Relaxed structures from a DFT study of interstitial O at the Σ5 (210)[001] symmetric tilt grain boundary in rock-salt TiN

They can include metastable forms and reference structures, such as a clean host or a free molecule. Learned potentials proposed many of the starting structures, and made any amorphous part.

A slab (N104OTi104), relaxed in r2SCAN with the first 24 atoms held:
209
Lattice="8.4644 0 0 0 9.4634 0 0 0 37.59" pbc="T T F"
N 0.002 2.404 16.917
N 4.234 2.404 16.917
N 2.118 7.136 16.917
N 6.35 7.136 16.917
Ti 0.002 4.137 17.78
Ti 4.234 4.137 17.78
N 2.118 4.226 17.819
N 6.35 4.226 17.819
Ti 2.118 8.869 17.78
Ti 6.35 8.869 17.78
N 0.002 8.958 17.819
N 4.234 8.958 17.819
Ti 2.118 4.101 19.817
Ti 6.35 4.101 19.817
N 0.002 4.18 19.779
N 4.234 4.18 19.779
Ti 0.002 8.833 19.817
Ti 4.234 8.833 19.817
N 2.118 8.911 19.779
N 6.35 8.911 19.779
N 2.118 2.36 20.672
N 6.35 2.36 20.672
N 0.002 7.091 20.672
N 4.234 7.091 20.672
N 2.12 0.584 6.494
N 6.353 0.584 6.494
N 0.004 5.315 6.494
N 4.236 5.315 6.494
Ti 0.004 0.618 6.674
Ti 4.236 0.618 6.674
Ti 2.12 5.349 6.674
Ti 6.352 5.349 6.674
N 0.004 2.353 7.429
N 4.236 2.353 7.429
N 2.12 7.084 7.429
N 6.352 7.084 7.429
Ti 2.12 2.285 7.564
Ti 6.352 2.285 7.564
Ti 0.004 7.017 7.564
Ti 4.236 7.017 7.564
Ti 0.004 4.173 8.278
Ti 4.236 4.173 8.279
N 2.12 4.289 8.341
N 6.352 4.289 8.341
Ti 2.12 8.905 8.279
Ti 6.352 8.905 8.279
N 0.004 9.021 8.341
N 4.236 9.021 8.341
N 2.12 1.426 9.33
N 6.352 1.426 9.33
N 0.004 6.158 9.33
N 4.236 6.158 9.33
Ti 0.003 1.433 9.385
Ti 4.236 1.433 9.385
Ti 2.119 6.164 9.385
Ti 6.352 6.164 9.385
Ti 2.119 3.394 10.248
Ti 6.352 3.394 10.248
Ti 0.003 8.126 10.248
Ti 4.236 8.126 10.248
N 0.003 3.34 10.267
N 4.235 3.34 10.267
N 2.119 8.072 10.267
N 6.351 8.072 10.267
Ti 2.119 0.504 11.205
Ti 6.351 0.504 11.205
Ti 0.003 5.236 11.206
Ti 4.235 5.236 11.205
N 0.003 0.499 11.26
N 4.235 0.499 11.26
N 2.119 5.231 11.26
N 6.351 5.231 11.26
Ti 0.003 2.392 12.174
N 2.119 2.396 12.162
Ti 4.235 2.392 12.174
N 6.351 2.396 12.162
N 0.003 7.128 12.162
Ti 2.119 7.124 12.173
N 4.235 7.127 12.162
Ti 6.351 7.124 12.173
N 0.003 4.29 13.082
Ti 2.119 4.28 13.137
N 4.235 4.29 13.082
Ti 6.351 4.28 13.137
Ti 0.003 9.011 13.138
N 2.119 9.022 13.081
Ti 4.235 9.011 13.138
N 6.351 9.022 13.081
Ti 2.119 1.412 14.068
Ti 6.351 1.412 14.068
N 0.002 1.457 14.07
N 4.234 1.457 14.07
Ti 0.002 6.143 14.069
Ti 4.235 6.143 14.069
N 2.118 6.189 14.07
N 6.351 6.189 14.07
Ti 0.002 3.374 14.971
N 2.118 3.354 15.014
Ti 4.234 3.374 14.971
N 6.351 3.354 15.014
N 0.002 8.086 15.014
Ti 2.118 8.106 14.971
N 4.234 8.086 15.014
Ti 6.35 8.106 14.971
N 2.118 0.5 15.995
N 6.35 0.5 15.995
Ti 0.002 0.595 16.031
Ti 4.234 0.595 16.03
N 0.002 5.232 15.995
N 4.234 5.232 15.995
Ti 2.118 5.326 16.031
Ti 6.351 5.326 16.031
Ti 2.118 2.451 16.754
Ti 6.35 2.451 16.754
Ti 0.002 7.183 16.755
Ti 4.234 7.183 16.755
Ti 0.002 2.409 20.835
Ti 4.234 2.41 20.837
Ti 2.12 7.139 20.832
Ti 6.348 7.139 20.832
N 0.002 0.457 21.602
N 4.234 0.457 21.6
Ti 2.118 0.551 21.558
Ti 6.351 0.552 21.558
N 2.118 5.185 21.598
N 6.35 5.185 21.598
Ti 0.002 5.289 21.563
Ti 4.234 5.289 21.566
N 0.002 3.312 22.58
Ti 2.118 3.326 22.619
N 4.234 3.311 22.58
Ti 6.351 3.326 22.619
N 2.119 8.04 22.579
N 6.35 8.04 22.58
Ti 0.002 8.063 22.624
Ti 4.234 8.064 22.619
Ti 0.002 1.371 23.519
N 2.117 1.412 23.525
Ti 4.234 1.364 23.521
N 6.351 1.412 23.525
N 0.002 6.141 23.518
Ti 2.119 6.096 23.513
N 4.234 6.144 23.523
Ti 6.349 6.096 23.513
Ti 0.002 4.234 24.472
N 2.117 4.248 24.511
Ti 4.234 4.232 24.463
N 6.352 4.248 24.511
N 0.002 8.968 24.497
Ti 2.115 8.972 24.465
N 4.234 8.978 24.51
Ti 6.354 8.972 24.464
N 0.002 2.345 25.431
N 4.234 2.35 25.425
Ti 2.122 2.353 25.431
Ti 6.346 2.353 25.431
Ti 0.002 7.064 25.428
N 2.116 7.084 25.428
Ti 4.234 7.078 25.416
N 6.352 7.085 25.428
N 2.115 0.46 26.337
N 6.354 0.46 26.337
N 0.002 5.176 26.343
N 4.234 5.188 26.332
Ti 0.002 0.443 26.359
Ti 4.234 0.464 26.387
Ti 2.104 5.2 26.387
Ti 6.364 5.2 26.386
N 2.118 3.296 27.324
Ti 4.234 3.342 27.336
N 6.351 3.295 27.324
N 0.002 8.04 27.323
N 4.234 8.036 27.316
Ti 0.003 3.332 27.354
Ti 2.126 8.088 27.351
Ti 6.343 8.088 27.351
Ti 2.049 1.381 28.211
Ti 6.421 1.381 28.212
Ti 0.002 6.136 28.198
Ti 4.235 6.134 28.198
N 0.003 1.398 28.27
N 4.235 1.395 28.261
N 2.113 6.124 28.256
N 6.357 6.124 28.256
N 4.235 4.253 29.246
Ti 2.142 4.146 29.287
Ti 6.327 4.146 29.286
N 0.002 4.237 29.254
Ti 0.002 8.928 29.348
Ti 4.235 8.895 29.289
N 2.12 8.983 29.26
N 6.35 8.984 29.259
Ti 4.235 2.253 30.006
Ti 2.059 6.983 30.024
Ti 6.41 6.984 30.023
N 2.127 2.313 30.147
N 6.344 2.313 30.146
N 4.235 7.063 30.137
N 0.003 7.045 30.174
Ti 0.003 2.41 30.44
Ti 2.152 0.585 30.924
Ti 6.317 0.585 30.924
Ti 4.235 5.351 30.897
Ti 0 5.156 30.988
N 2.174 5.298 31.039
N 6.297 5.298 31.039
N 0.003 0.523 31.083
N 4.235 0.555 31.106
O 0.003 3.484 31.879
